{"formula": "wurtzite aluminium nitride", "sg": "P6_3mc", "case": "pair made of the N self-interstitial and a substitutional Y impurity at the Al site (N_i–Y_Al), charge 0, spin 1/2, about Cs symmetry, nucleus: N with 4 Al at 1.88 to 1.91 Å, 2.79 Å from the atom with the most spin, mean of 2 alike", "xc": "HSE06", "site-projected net spin of p character (PAW sphere) [electrons]": 0.018}